C$_{14}$H$_8$N$_2$ (#14) by HSE06 hybrid DFT → theoretical VBM–CBM gap 3.36 eV
BaSc2Te4 (Cmcm) by HSE06 hybrid DFT → theoretical VBM–CBM gap 0.76 eV
PaHSeI (#160) by HSE06 hybrid DFT → theoretical VBM–CBM gap 2.21 eV
K$_3$Tl$_3$ZnF$_8$ (#166) by r2SCAN meta-GGA → theoretical VBM–CBM gap 3.99 eV
Na$_2$TmSbTe$_4$ (#10) by HSE06 hybrid DFT (remark: 4f levels left out) → theoretical VBM–CBM gap 1.41 eV
CsBe$_2$GaCl$_6$ (#15) by r2SCAN+rVV10 → theoretical VBM–CBM gap 4.96 eV
CsCuZrTeSe2 (Cmcm) by r2SCAN+rVV10 → theoretical VBM–CBM gap 0.07 eV
Zn$_2$MnSe$_3$ (#9) by r2SCAN meta-GGA → theoretical VBM–CBM gap 2.08 eV
C$_{10}$H$_{16}$O$_{10}$Zn (#2) by HSE06 hybrid DFT → theoretical VBM–CBM gap 4.18 eV
AgFeF4 (Pmna) by HSE06 hybrid DFT → theoretical VBM–CBM gap 3.20 eV
C16H18Br2N2NiO2S4 (P-1) by r2SCAN+rVV10 → theoretical VBM–CBM gap 1.82 eV
Na$_2$AcPuO$_6$ (#14) by r2SCAN meta-GGA → theoretical VBM–CBM gap 2.13 eV